Relaxed structures from a DFT study of these cases:
- H2O adsorbed on a full inhibitor layer of trimethylamine (bound by NMe3 → C3H8N* + ½ H2; 3.4 per nm²) on bare W(110)
- the reaction C3H8N* + H2O → NMe3 + OH* at a full inhibitor layer of trimethylamine (bound by NMe3 → C3H8N* + ½ H2; 3.4 per nm²) on bare W(110)

They can include metastable forms and reference structures, such as a clean host or a free molecule. Learned potentials proposed many of the starting structures, and made any amorphous part.

A slab (C15H42N5OW84), relaxed in r2SCAN+rVV10 with the first 42 atoms held:
147
Lattice="12.9382 0 0 -5.9863 11.47 0 0 0 27.5" pbc="T T F"
W 3.862 0.273 6
W 11.586 0.819 6
W 6.373 1.365 6
W 1.159 1.912 6
W 8.883 2.458 6
W 3.669 3.004 6
W -1.545 3.55 6
W 6.179 4.096 6
W 0.965 4.643 6
W 8.69 5.189 6
W 3.476 5.735 6
W -1.738 6.281 6
W 5.986 6.827 6
W 0.772 7.374 6
W 8.497 7.92 6
W 3.283 8.466 6
W -1.931 9.012 6
W 5.793 9.558 6
W 0.579 10.104 6
W -4.635 10.651 6
W 3.09 11.197 6
W 0 0 8.235
W 7.724 0.546 8.235
W 2.51 1.092 8.235
W 10.235 1.639 8.235
W 5.021 2.185 8.235
W -0.193 2.731 8.235
W 7.531 3.277 8.235
W 2.317 3.823 8.235
W 10.042 4.37 8.235
W 4.828 4.916 8.235
W -0.386 5.462 8.235
W 7.338 6.008 8.235
W 2.124 6.554 8.235
W -3.09 7.101 8.235
W 4.635 7.647 8.235
W -0.579 8.193 8.235
W 7.145 8.739 8.235
W 1.931 9.285 8.235
W -3.283 9.832 8.235
W 4.441 10.378 8.235
W -0.772 10.924 8.235
W 3.861 0.268 10.48
W 11.6 0.833 10.472
W 6.368 1.364 10.479
W 1.159 1.91 10.466
W 8.892 2.459 10.458
W 3.672 3 10.482
W -1.542 3.556 10.48
W 6.175 4.097 10.483
W 0.965 4.63 10.48
W 8.675 5.189 10.48
W 3.473 5.743 10.472
W -1.738 6.27 10.462
W 5.988 6.822 10.481
W 0.776 7.381 10.48
W 8.492 7.916 10.48
W 3.282 8.463 10.479
W -1.936 9.008 10.477
W 5.783 9.559 10.461
W 0.582 10.099 10.454
W -4.632 10.646 10.482
W 3.078 11.185 10.473
W 0.012 0.024 12.62
W 7.738 0.563 12.607
W 2.502 1.07 12.643
W 10.207 1.628 12.608
W 7.532 3.252 12.642
W 2.34 3.838 12.628
W 4.811 4.877 12.643
W 2.097 6.51 12.644
W -3.116 7.091 12.628
W -0.595 8.185 12.613
W 7.109 8.718 12.64
W 4.479 10.428 12.605
W -0.781 10.879 12.625
W 5.008 2.118 12.746
W -0.203 2.714 12.731
W 10.057 4.361 12.653
W -0.398 5.473 12.66
W 7.311 5.963 12.745
W 4.63 7.697 12.656
W 1.932 9.303 12.729
W -3.316 9.796 12.746
C 2.935 7.799 14.336
C 4.254 0.764 14.355
C 6.495 4.624 14.36
C -4.15 8.464 14.355
C -1.225 4.399 14.48
H -1.313 11.215 14.634
H 3.19 0.718 14.716
H 6.911 3.622 14.669
H 10.62 4.353 14.729
H 5.419 4.57 14.696
H -3.7 7.484 14.688
H 3.985 7.743 14.732
H 7.71 8.383 14.678
H 2.413 6.906 14.772
N -0.625 3.09 14.925
N 2.298 9.022 14.914
N 4.99 1.816 15.086
H 10.434 2.136 15.069
H -0.852 5.216 15.129
N 7.203 5.696 15.098
N -3.499 9.58 15.08
H 4.164 10.004 15.055
H 6.721 0.643 15.192
H 1.218 4.002 15.29
H 8.82 4.403 15.344
H 0.52 7.982 15.295
H -1.736 8.491 15.337
H -5.307 10.622 15.268
H 3.286 2.967 15.406
H 5.495 6.865 15.365
C 3.248 9.867 15.646
C 11.36 2.244 15.652
H 3.261 5.308 15.697
C 6.126 1.29 15.844
H 11.794 1.255 15.801
C 0.541 3.304 15.789
C 1.167 8.707 15.797
H 2.8 10.846 15.819
H 1.054 2.353 15.931
C 8.292 5.162 15.92
C -2.405 9.115 15.934
C -4.45 10.348 15.888
C 4.125 2.58 15.982
C 6.314 6.476 15.962
H 0.601 9.622 15.975
H 6.752 2.113 16.192
H 8.987 5.96 16.19
H -1.852 9.973 16.321
H -3.969 11.257 16.254
H 4.676 3.415 16.413
H 6.868 7.312 16.393
H 11.109 2.702 16.621
O 3.165 5.504 16.646
H 3.518 9.391 16.599
H 5.77 0.717 16.714
H 1.531 8.294 16.747
H -4.787 9.752 16.749
H 3.758 1.943 16.802
H 0.226 3.71 16.763
H 7.889 4.71 16.837
H 2.212 5.494 16.776
H 5.913 5.854 16.772
H -2.801 8.536 16.782

A slab (C15H42N5OW84), relaxed in r2SCAN+rVV10 with the first 42 atoms held:
147
Lattice="12.9382 0 0 -5.9863 11.47 0 0 0 27.5" pbc="T T F"
W 3.862 0.273 6
W 11.586 0.819 6
W 6.373 1.365 6
W 1.159 1.912 6
W 8.883 2.458 6
W 3.669 3.004 6
W -1.545 3.55 6
W 6.179 4.096 6
W 0.965 4.643 6
W 8.69 5.189 6
W 3.476 5.735 6
W -1.738 6.281 6
W 5.986 6.827 6
W 0.772 7.374 6
W 8.497 7.92 6
W 3.283 8.466 6
W -1.931 9.012 6
W 5.793 9.558 6
W 0.579 10.104 6
W -4.635 10.651 6
W 3.09 11.197 6
W 0 0 8.235
W 7.724 0.546 8.235
W 2.51 1.092 8.235
W 10.235 1.639 8.235
W 5.021 2.185 8.235
W -0.193 2.731 8.235
W 7.531 3.277 8.235
W 2.317 3.823 8.235
W 10.042 4.37 8.235
W 4.828 4.916 8.235
W -0.386 5.462 8.235
W 7.338 6.008 8.235
W 2.124 6.554 8.235
W -3.09 7.101 8.235
W 4.635 7.647 8.235
W -0.579 8.193 8.235
W 7.145 8.739 8.235
W 1.931 9.285 8.235
W -3.283 9.832 8.235
W 4.441 10.378 8.235
W -0.772 10.924 8.235
W 3.856 0.27 10.479
W 11.598 0.831 10.475
W 6.364 1.363 10.478
W 1.156 1.911 10.461
W 8.893 2.455 10.46
W 3.67 3.002 10.478
W -1.545 3.556 10.48
W 6.179 4.093 10.479
W 0.966 4.635 10.479
W 8.682 5.186 10.481
W 3.474 5.744 10.467
W -1.737 6.271 10.47
W 5.994 6.819 10.482
W 0.776 7.385 10.48
W 8.495 7.91 10.484
W 3.277 8.462 10.481
W -1.938 9.009 10.481
W 5.781 9.554 10.459
W 0.578 10.1 10.46
W -4.636 10.643 10.481
W 3.078 11.184 10.469
W -0.005 0.014 12.611
W 7.73 0.549 12.612
W 2.484 1.081 12.634
W 10.197 1.608 12.608
W 7.538 3.234 12.642
W 2.351 3.852 12.614
W 4.83 4.873 12.626
W -0.352 5.503 12.635
W -3.105 7.092 12.648
W -0.591 8.195 12.628
W 7.107 8.702 12.641
W 4.465 10.407 12.61
W -0.797 10.888 12.632
W 5.001 2.123 12.739
W -0.198 2.717 12.735
W 10.062 4.357 12.661
W 7.331 5.952 12.747
W 2.143 6.541 12.671
W 4.63 7.69 12.652
W 1.93 9.312 12.722
W -3.328 9.807 12.747
C 4.22 0.804 14.357
C -1.196 4.266 14.363
C 6.494 4.614 14.354
C -4.17 8.5 14.37
C 2.977 7.61 14.485
H 3.151 0.76 14.706
H 6.899 3.606 14.661
H 5.417 4.577 14.687
H -3.706 7.548 14.747
H 4.078 7.766 14.682
H 7.68 8.399 14.666
H -1.348 11.263 14.651
H -2.225 4.381 14.784
H -0.62 5.152 14.755
N -0.577 3.025 14.925
N 2.324 8.9 14.916
N 4.946 1.868 15.085
H 10.484 2.068 15.063
N 7.219 5.671 15.095
N -3.58 9.668 15.064
H 4.164 9.926 15.095
H 6.667 0.688 15.245
H 2.707 6.806 15.196
H -5.454 10.606 15.194
H 3.265 3.071 15.339
H 1.218 4.034 15.321
H 8.835 4.373 15.325
H 0.514 7.902 15.267
H 5.521 6.851 15.371
H -1.72 8.78 15.383
C 11.403 2.187 15.652
C 3.237 9.772 15.665
H 11.84 1.203 15.819
C 0.56 3.309 15.807
H -1.517 6.683 15.775
C 1.154 8.634 15.764
C -4.582 10.417 15.828
H 2.765 10.742 15.825
C 6.061 1.343 15.877
C 4.07 2.661 15.947
C 8.302 5.119 15.915
H 0.597 9.562 15.901
H 1.109 2.383 15.972
C 6.343 6.459 15.962
C -2.481 9.303 15.961
H -4.16 11.371 16.148
H 6.684 2.166 16.229
H 8.993 5.904 16.221
H 4.639 3.481 16.388
H 6.904 7.29 16.391
H -2.043 10.209 16.381
H 11.141 2.658 16.612
H 3.495 9.31 16.63
H 5.684 0.782 16.745
O -1.517 6.535 16.736
H 1.469 8.237 16.739
H -4.888 9.843 16.715
H 3.661 2.04 16.758
H 0.209 3.704 16.774
H 7.887 4.636 16.812
H -1.032 5.711 16.837
H 5.954 5.837 16.782
H -2.838 8.667 16.779

A slab (C12H33N4OW84), relaxed in r2SCAN+rVV10 with the first 42 atoms held:
134
Lattice="12.9382 0 0 -5.9863 11.47 0 0 0 27.5" pbc="T T F"
W 3.862 0.273 6
W 11.586 0.819 6
W 6.373 1.365 6
W 1.159 1.912 6
W 8.883 2.458 6
W 3.669 3.004 6
W -1.545 3.55 6
W 6.179 4.096 6
W 0.965 4.643 6
W 8.69 5.189 6
W 3.476 5.735 6
W -1.738 6.281 6
W 5.986 6.827 6
W 0.772 7.374 6
W 8.497 7.92 6
W 3.283 8.466 6
W -1.931 9.012 6
W 5.793 9.558 6
W 0.579 10.104 6
W -4.635 10.651 6
W 3.09 11.197 6
W 0 0 8.235
W 7.724 0.546 8.235
W 2.51 1.092 8.235
W 10.235 1.639 8.235
W 5.021 2.185 8.235
W -0.193 2.731 8.235
W 7.531 3.277 8.235
W 2.317 3.823 8.235
W 10.042 4.37 8.235
W 4.828 4.916 8.235
W -0.386 5.462 8.235
W 7.338 6.008 8.235
W 2.124 6.554 8.235
W -3.09 7.101 8.235
W 4.635 7.647 8.235
W -0.579 8.193 8.235
W 7.145 8.739 8.235
W 1.931 9.285 8.235
W -3.283 9.832 8.235
W 4.441 10.378 8.235
W -0.772 10.924 8.235
W 3.866 0.281 10.471
W 11.599 0.834 10.472
W 6.368 1.364 10.482
W 1.14 1.885 10.493
W 8.889 2.464 10.461
W 3.67 3 10.478
W -1.539 3.554 10.481
W 6.175 4.094 10.488
W 0.969 4.635 10.474
W 8.679 5.18 10.471
W 3.475 5.74 10.471
W -1.74 6.277 10.468
W 5.982 6.821 10.473
W 0.777 7.38 10.474
W 8.485 7.906 10.476
W 3.279 8.462 10.48
W -1.928 9.011 10.46
W 5.805 9.579 10.483
W 0.578 10.103 10.46
W -4.632 10.654 10.458
W 3.08 11.188 10.468
W 7.728 0.56 12.608
W 2.528 1.043 12.63
W 10.207 1.63 12.602
W 2.35 3.836 12.603
W 10.073 4.355 12.646
W 4.844 4.881 12.629
W -3.086 7.108 12.601
W 4.605 7.705 12.645
W -0.608 8.18 12.616
W 7.122 8.739 12.604
W -3.303 9.779 12.592
W 4.424 10.415 12.583
W -0.799 10.892 12.642
W -0.215 2.712 12.714
W 7.544 3.268 12.654
W -0.387 5.487 12.665
W 7.349 6.02 12.742
W 2.131 6.54 12.665
W 1.905 9.318 12.726
W 5.017 2.129 12.762
W 0.021 0.007 12.902
C 4.201 0.779 14.383
C 6.526 4.704 14.404
C -1.212 4.497 14.489
C 2.925 7.553 14.509
H 3.134 0.745 14.744
H 10.618 4.354 14.657
H 5.458 4.699 14.747
H 4.017 7.795 14.664
H -1.376 11.242 14.7
H 6.955 3.736 14.763
O 6.951 11.271 14.843
N -0.587 3.204 14.94
N 2.213 8.818 14.924
N 7.262 5.843 15.004
N 4.944 1.858 15.078
H 6.661 0.672 15.242
H 10.532 2.156 15.194
H 1.259 4.16 15.224
H -0.979 5.295 15.22
H 0.413 7.759 15.182
H 3.993 9.903 15.201
H 6.039 11.281 15.159
H 3.271 3.077 15.335
H 8.893 4.584 15.318
H 2.74 6.761 15.258
H 5.512 6.94 15.279
C 1.013 8.5 15.717
C 3.064 9.696 15.742
C 11.42 2.43 15.775
C 0.607 3.464 15.758
C 8.421 5.437 15.803
C 6.439 6.748 15.808
H 0.422 9.407 15.846
C 6.065 1.341 15.869
H 1.123 2.519 15.923
C 4.082 2.673 15.938
H 9.133 6.263 15.855
H 6.972 7.692 15.936
H 2.548 10.64 15.92
H 11.923 1.533 16.131
H 6.695 2.168 16.2
H 4.661 3.497 16.356
H 11.107 3.037 16.636
H 5.69 0.796 16.747
H 0.317 3.907 16.723
H 1.306 8.097 16.697
H 3.302 9.207 16.698
H 3.679 2.066 16.76
H 8.1 5.151 16.814
H 6.227 6.301 16.789

A slab (C12H33N4OW84), relaxed in r2SCAN+rVV10 with the first 42 atoms held:
134
Lattice="12.9382 0 0 -5.9863 11.47 0 0 0 27.5" pbc="T T F"
W 3.862 0.273 6
W 11.586 0.819 6
W 6.373 1.366 6
W 1.159 1.912 6
W 8.883 2.458 6
W 3.669 3.004 6
W -1.545 3.55 6
W 6.18 4.096 6
W 0.966 4.643 6
W 8.69 5.189 6
W 3.476 5.735 6
W -1.738 6.281 6
W 5.986 6.827 6
W 0.772 7.374 6
W 8.497 7.92 6
W 3.283 8.466 6
W -1.931 9.012 6
W 5.793 9.558 6
W 0.579 10.104 6
W -4.635 10.651 6
W 3.09 11.197 6
W 0 0 8.235
W 7.724 0.546 8.235
W 2.51 1.092 8.235
W 10.235 1.639 8.235
W 5.021 2.185 8.235
W -0.193 2.731 8.235
W 7.531 3.277 8.235
W 2.317 3.823 8.235
W 10.042 4.37 8.235
W 4.828 4.916 8.235
W -0.386 5.462 8.235
W 7.338 6.008 8.235
W 2.124 6.554 8.235
W -3.09 7.1 8.235
W 4.635 7.647 8.235
W -0.579 8.193 8.235
W 7.145 8.739 8.235
W 1.931 9.285 8.235
W -3.283 9.832 8.235
W 4.442 10.378 8.235
W -0.772 10.924 8.235
W 3.87 0.284 10.47
W 11.597 0.841 10.469
W 6.371 1.365 10.481
W 1.156 1.899 10.475
W 8.889 2.465 10.459
W 3.674 3 10.483
W -1.541 3.555 10.481
W 6.176 4.099 10.487
W 0.965 4.627 10.479
W 8.679 5.182 10.475
W 3.473 5.739 10.466
W -1.74 6.273 10.468
W 5.989 6.827 10.479
W 0.777 7.377 10.473
W 8.48 7.901 10.481
W 3.279 8.461 10.47
W -1.929 9.01 10.459
W 5.798 9.561 10.48
W 0.576 10.101 10.46
W -4.642 10.654 10.479
W 3.08 11.187 10.47
W 7.721 0.569 12.606
W 10.209 1.628 12.601
W 7.543 3.273 12.649
W 2.351 3.834 12.607
W 4.838 4.888 12.629
W 2.12 6.537 12.64
W -3.084 7.101 12.611
W 4.609 7.715 12.637
W -0.607 8.174 12.615
W -3.244 9.771 12.571
W 4.4 10.426 12.568
W 0.033 0.015 12.7
W 2.526 1.038 12.664
W -0.195 2.683 12.73
W 10.073 4.352 12.651
W -0.393 5.481 12.668
W 7.348 6.05 12.747
W 7.082 8.754 12.704
W 1.901 9.3 12.741
W -0.779 10.899 12.652
W 5.009 2.128 12.758
C 4.226 0.796 14.396
C 6.524 4.699 14.388
C 2.928 7.675 14.44
O 7.036 10.097 14.381
C -1.215 4.43 14.494
H 3.153 0.754 14.749
H 6.966 3.729 14.736
H 10.625 4.304 14.699
H 5.458 4.674 14.736
H 4.014 7.778 14.702
H -1.35 11.264 14.72
H -5.026 10.217 14.775
N -0.579 3.129 14.917
N 2.271 8.942 14.922
N 7.245 5.836 15.006
H 2.57 6.82 15.049
N 4.957 1.884 15.088
H 10.509 2.123 15.096
H 4.121 9.946 15.103
H -0.928 5.23 15.202
H 6.688 0.718 15.25
H 3.273 3.087 15.342
H 1.242 4.102 15.278
H 8.892 4.596 15.307
H 5.484 6.909 15.282
H 0.46 7.933 15.273
C 11.44 2.257 15.663
C 3.195 9.805 15.672
H 11.904 1.282 15.809
C 0.59 3.377 15.771
C 8.406 5.433 15.804
C 6.406 6.716 15.82
C 1.106 8.656 15.775
H 2.732 10.779 15.829
C 6.083 1.378 15.878
H 1.127 2.439 15.907
C 4.088 2.693 15.946
H 9.105 6.269 15.874
H 0.546 9.578 15.926
H 6.924 7.663 15.977
H 6.703 2.212 16.212
H 4.66 3.525 16.36
H 11.193 2.713 16.634
H 3.443 9.341 16.638
H 0.269 3.772 16.746
H 1.438 8.253 16.743
H 5.714 0.828 16.755
H 3.693 2.087 16.773
H 8.084 5.126 16.809
H 6.182 6.242 16.787

A slab (C15H40N5W84), relaxed in r2SCAN+rVV10 with the first 42 atoms held:
144
Lattice="12.9382 0 0 -5.9863 11.47 0 0 0 27.5" pbc="T T F"
W 3.862 0.273 6
W 11.586 0.819 6
W 6.373 1.365 6
W 1.159 1.912 6
W 8.883 2.458 6
W 3.669 3.004 6
W -1.545 3.55 6
W 6.179 4.096 6
W 0.965 4.643 6
W 8.69 5.189 6
W 3.476 5.735 6
W -1.738 6.281 6
W 5.986 6.827 6
W 0.772 7.374 6
W 8.497 7.92 6
W 3.283 8.466 6
W -1.931 9.012 6
W 5.793 9.558 6
W 0.579 10.104 6
W -4.635 10.651 6
W 3.09 11.197 6
W 0 0 8.235
W 7.724 0.546 8.235
W 2.51 1.092 8.235
W 10.235 1.639 8.235
W 5.021 2.185 8.235
W -0.193 2.731 8.235
W 7.531 3.277 8.235
W 2.317 3.823 8.235
W 10.042 4.37 8.235
W 4.828 4.916 8.235
W -0.386 5.462 8.235
W 7.338 6.008 8.235
W 2.124 6.554 8.235
W -3.09 7.101 8.235
W 4.635 7.647 8.235
W -0.579 8.193 8.235
W 7.145 8.739 8.235
W 1.931 9.285 8.235
W -3.283 9.832 8.235
W 4.441 10.378 8.235
W -0.772 10.924 8.235
W 3.858 0.268 10.479
W 11.599 0.833 10.475
W 6.366 1.362 10.48
W 1.157 1.911 10.464
W 8.894 2.457 10.459
W 3.672 2.999 10.479
W -1.54 3.556 10.48
W 6.177 4.094 10.48
W 0.967 4.634 10.481
W 8.678 5.187 10.479
W 3.473 5.743 10.469
W -1.737 6.271 10.464
W 5.991 6.821 10.482
W 0.775 7.382 10.481
W 8.492 7.914 10.482
W 3.278 8.462 10.482
W -1.938 9.009 10.478
W 5.782 9.556 10.461
W 0.579 10.101 10.459
W -4.635 10.646 10.483
W 3.079 11.185 10.472
W 0.005 0.023 12.618
W 7.735 0.552 12.611
W 2.494 1.072 12.64
W 10.207 1.622 12.61
W 7.54 3.241 12.642
W 2.345 3.848 12.614
W 4.824 4.873 12.626
W -3.114 7.09 12.628
W -0.59 8.188 12.614
W 7.104 8.71 12.644
W 4.466 10.411 12.611
W -0.79 10.886 12.632
W 5.003 2.122 12.739
W -0.2 2.718 12.731
W 10.062 4.36 12.654
W -0.386 5.479 12.655
W 7.32 5.957 12.744
W 2.131 6.536 12.667
W 4.627 7.691 12.652
W 1.929 9.309 12.722
W -3.315 9.797 12.745
C 4.222 0.803 14.363
C 6.493 4.619 14.357
C -4.153 8.465 14.354
C -1.221 4.421 14.478
C 2.97 7.612 14.48
H 3.151 0.759 14.708
H 6.905 3.612 14.663
H 10.622 4.36 14.715
H 5.418 4.574 14.691
H -3.708 7.484 14.69
H 4.071 7.759 14.684
H 7.704 8.387 14.675
H -1.346 11.263 14.662
N -0.612 3.115 14.924
N 2.322 8.904 14.915
N 4.943 1.87 15.091
H 10.453 2.149 15.075
H -0.871 5.238 15.139
N 7.21 5.682 15.101
N -3.5 9.58 15.078
H 4.167 9.922 15.087
H 2.69 6.805 15.184
H 6.674 0.705 15.253
H 3.25 3.058 15.341
H 1.214 4.065 15.317
H 8.823 4.382 15.338
H 0.523 7.896 15.286
H -1.743 8.482 15.336
H -5.305 10.628 15.267
H 5.497 6.838 15.371
C 11.379 2.264 15.655
C 3.241 9.775 15.66
H 11.82 1.278 15.805
C 0.549 3.341 15.794
C 1.153 8.649 15.766
H 2.774 10.748 15.817
C 6.059 1.351 15.885
H 1.076 2.396 15.921
C 4.061 2.661 15.949
C 8.296 5.139 15.919
C -2.405 9.114 15.931
H 0.587 9.576 15.87
C -4.449 10.35 15.886
C 6.326 6.464 15.964
H 6.672 2.178 16.246
H 8.992 5.933 16.199
H -1.845 9.97 16.309
H -3.965 11.257 16.254
H 4.621 3.491 16.383
H 6.875 7.31 16.382
H 11.128 2.722 16.624
H 3.499 9.314 16.625
H 5.682 0.781 16.748
H -4.788 9.754 16.746
H 3.658 2.042 16.765
H 0.22 3.723 16.772
H 7.891 4.677 16.832
H 5.948 5.845 16.791
H 1.475 8.292 16.754
H -2.802 8.544 16.784

A slab (C15H42N5OW84), relaxed in r2SCAN+rVV10 with the first 42 atoms held:
147
Lattice="12.9382 0 0 -5.9863 11.47 0 0 0 27.5" pbc="T T F"
W 3.862 0.273 6
W 11.586 0.819 6
W 6.373 1.365 6
W 1.159 1.912 6
W 8.883 2.458 6
W 3.669 3.004 6
W -1.545 3.55 6
W 6.179 4.096 6
W 0.965 4.643 6
W 8.69 5.189 6
W 3.476 5.735 6
W -1.738 6.281 6
W 5.986 6.827 6
W 0.772 7.374 6
W 8.497 7.92 6
W 3.283 8.466 6
W -1.931 9.012 6
W 5.793 9.558 6
W 0.579 10.104 6
W -4.635 10.651 6
W 3.09 11.197 6
W 0 0 8.235
W 7.724 0.546 8.235
W 2.51 1.092 8.235
W 10.235 1.639 8.235
W 5.021 2.185 8.235
W -0.193 2.731 8.235
W 7.531 3.277 8.235
W 2.317 3.823 8.235
W 10.042 4.37 8.235
W 4.828 4.916 8.235
W -0.386 5.462 8.235
W 7.338 6.008 8.235
W 2.124 6.554 8.235
W -3.09 7.101 8.235
W 4.635 7.647 8.235
W -0.579 8.193 8.235
W 7.145 8.739 8.235
W 1.931 9.285 8.235
W -3.283 9.832 8.235
W 4.441 10.378 8.235
W -0.772 10.924 8.235
W 3.858 0.271 10.478
W 11.607 0.844 10.484
W 6.358 1.357 10.474
W 1.151 1.911 10.48
W 8.892 2.443 10.462
W 3.666 2.999 10.475
W -1.547 3.544 10.481
W 6.173 4.09 10.471
W 0.958 4.632 10.483
W 8.687 5.19 10.468
W 3.472 5.739 10.467
W -1.733 6.281 10.455
W 5.991 6.821 10.478
W 0.775 7.383 10.479
W 8.492 7.918 10.479
W 3.275 8.456 10.478
W -1.936 9.015 10.483
W 5.784 9.557 10.461
W 0.59 10.107 10.465
W -4.632 10.646 10.48
W 3.083 11.197 10.48
W 0.016 0.027 12.626
W 2.499 1.068 12.636
W 7.493 3.291 12.58
W 2.343 3.844 12.615
W 10.018 4.383 12.598
W 4.811 4.868 12.627
W -0.39 5.498 12.601
W -3.111 7.073 12.628
W -0.576 8.204 12.613
W 4.507 10.355 12.565
W -0.772 10.887 12.634
W 7.754 0.526 12.667
W 10.217 1.682 12.68
W 5.015 2.117 12.741
W 7.311 5.97 12.742
W 2.135 6.531 12.677
W 4.624 7.672 12.66
W 7.111 8.712 12.65
W 1.963 9.316 12.719
W -3.316 9.797 12.745
W -0.233 2.736 12.769
C 6.525 4.6 14.35
C 4.266 0.802 14.387
O 8.994 1.109 14.368
C -4.147 8.464 14.355
C 2.981 7.494 14.514
H 6.94 3.594 14.644
H 9.328 0.283 14.739
H 5.457 4.569 14.7
H -3.705 7.481 14.684
H 4.085 7.714 14.661
H 7.712 8.385 14.68
H -1.321 11.245 14.654
H 3.214 0.778 14.766
N 2.292 8.76 14.949
N 5.059 1.83 15.093
N 7.26 5.66 15.078
N -3.489 9.574 15.081
H 6.679 0.51 15.223
H 8.939 4.42 15.182
H -0.183 5.147 15.197
H 0.477 7.734 15.164
N -0.303 3.043 15.263
H -1.832 4.492 15.278
H 2.807 6.699 15.265
H -1.744 8.458 15.338
H 4.08 9.827 15.264
H -5.281 10.639 15.269
H 3.54 3.221 15.403
H 1.653 3.738 15.418
H 5.543 6.786 15.442
H 12.126 1.033 15.625
H 1.474 1.977 15.552
H 10.754 2.147 15.554
C -0.816 4.368 15.644
C 1.086 8.448 15.727
C 6.172 1.248 15.847
C 1.041 2.934 15.834
C 8.395 5.116 15.828
C 3.159 9.58 15.806
C 11.779 2.028 15.903
C -2.397 9.099 15.932
H 0.52 9.366 15.881
C -4.433 10.344 15.893
C 4.27 2.672 15.99
C 6.405 6.418 15.991
H 6.891 2.023 16.115
H 9.065 5.922 16.132
H 2.629 10.491 16.094
H -1.827 9.95 16.307
H -3.941 11.236 16.281
H 6.959 7.268 16.393
H 4.933 3.383 16.486
H -0.795 4.483 16.74
H 8.041 4.582 16.722
H 1.36 8.006 16.697
H 3.426 9.024 16.717
H -4.79 9.739 16.74
H 5.795 0.767 16.763
H 3.773 2.064 16.761
H 6.076 5.783 16.827
H -2.798 8.535 16.788
H 1.005 3.031 16.932
H 11.815 2.148 16.998

A slab (C12H33N4OW84), relaxed in r2SCAN+rVV10 with the first 42 atoms held:
134
Lattice="12.9382 0 0 -5.9863 11.47 0 0 0 27.5" pbc="T T F"
W 3.862 0.273 6
W 11.586 0.819 6
W 6.373 1.365 6
W 1.159 1.912 6
W 8.883 2.458 6
W 3.669 3.004 6
W -1.545 3.55 6
W 6.179 4.096 6
W 0.965 4.643 6
W 8.69 5.189 6
W 3.476 5.735 6
W -1.738 6.281 6
W 5.986 6.827 6
W 0.772 7.374 6
W 8.497 7.92 6
W 3.283 8.466 6
W -1.931 9.012 6
W 5.793 9.558 6
W 0.579 10.104 6
W -4.635 10.651 6
W 3.09 11.197 6
W 0 0 8.235
W 7.724 0.546 8.235
W 2.51 1.092 8.235
W 10.235 1.639 8.235
W 5.021 2.185 8.235
W -0.193 2.731 8.235
W 7.531 3.277 8.235
W 2.317 3.823 8.235
W 10.042 4.37 8.235
W 4.828 4.916 8.235
W -0.386 5.462 8.235
W 7.338 6.008 8.235
W 2.124 6.554 8.235
W -3.09 7.101 8.235
W 4.635 7.647 8.235
W -0.579 8.193 8.235
W 7.145 8.739 8.235
W 1.931 9.285 8.235
W -3.283 9.832 8.235
W 4.441 10.378 8.235
W -0.772 10.924 8.235
W 3.86 0.269 10.477
W 11.597 0.829 10.474
W 6.36 1.356 10.475
W 1.15 1.913 10.466
W 8.893 2.442 10.468
W 3.666 2.997 10.472
W -1.551 3.544 10.48
W 6.173 4.091 10.473
W 0.968 4.644 10.474
W 8.686 5.19 10.467
W 3.473 5.74 10.47
W -1.731 6.279 10.46
W 5.992 6.821 10.478
W 0.773 7.385 10.484
W 8.493 7.916 10.477
W 3.275 8.458 10.476
W -1.934 9.013 10.485
W 5.784 9.556 10.463
W 0.587 10.11 10.469
W -4.631 10.642 10.479
W 3.083 11.201 10.487
W 0.005 0.022 12.63
W 2.484 1.071 12.631
W -0.202 2.728 12.633
W 7.492 3.288 12.579
W 2.332 3.847 12.626
W 10.04 4.383 12.611
W 4.807 4.873 12.623
W -0.383 5.474 12.626
W -3.107 7.069 12.631
W -0.575 8.198 12.614
W 7.109 8.71 12.649
W 4.501 10.359 12.57
W -0.772 10.9 12.638
W 7.752 0.53 12.681
W 10.229 1.677 12.715
W 4.99 2.139 12.736
W 7.319 5.969 12.744
W 2.132 6.531 12.675
W 4.624 7.674 12.662
W 1.961 9.32 12.723
W -3.316 9.794 12.744
C 4.188 0.816 14.36
O 8.987 1.152 14.38
C 6.561 4.588 14.354
C -4.153 8.474 14.36
C 2.981 7.509 14.506
H 6.989 3.582 14.635
H 3.117 0.737 14.69
H 5.502 4.546 14.718
H -3.709 7.503 14.706
H 4.083 7.71 14.678
H 7.702 8.393 14.674
H -1.343 11.307 14.687
H 9.34 0.367 14.815
N 2.288 8.773 14.939
N 4.844 1.937 15.069
N 7.301 5.65 15.07
N -3.509 9.601 15.071
H 9.032 4.455 15.161
H 2.773 6.702 15.234
H 0.477 7.736 15.168
H 4.071 9.855 15.248
H -5.326 10.641 15.248
H 6.642 0.888 15.323
H 3.029 2.976 15.278
H -1.753 8.506 15.357
H 5.576 6.76 15.456
C 1.084 8.458 15.722
C 8.454 5.12 15.809
C 3.151 9.603 15.791
C 5.954 1.49 15.916
C 3.894 2.703 15.885
C -2.419 9.146 15.936
H 0.516 9.376 15.873
C -4.466 10.377 15.868
C 6.449 6.399 15.994
H 9.096 5.939 16.134
H 2.614 10.511 16.073
H 4.374 3.612 16.249
H -3.993 11.292 16.225
H 6.491 2.356 16.305
H -1.862 10.007 16.308
H 7 7.253 16.393
H 3.568 2.103 16.746
H 8.111 4.558 16.689
H 1.364 8.023 16.692
H 3.423 9.055 16.705
H -4.803 9.788 16.732
H 5.571 0.903 16.763
H 6.137 5.758 16.831
H -2.82 8.587 16.794
